Computed values

Crystal	Symmetry	System	Method	Average voltage vs. Al down to 0.05 V [V]	Capacity for aluminum uptake on discharge to 0.05 V [mAh/g]	ΔV/V (Al half-cell, discharged to 0.05 V) [%]
trigonal RbBiMgPdO6	#149	metal: Al, role: anode	r2SCAN+rVV10	1.40	849	37